formula, case, theory, smallest bond length between O of the adsorbate and Mo of the surface [Å]
O adatom on Cp-covered Mo(110) (2.3 Cp nm⁻²), cell cross-section 1.75 nm^2, rev-vdW-DF2, 2.04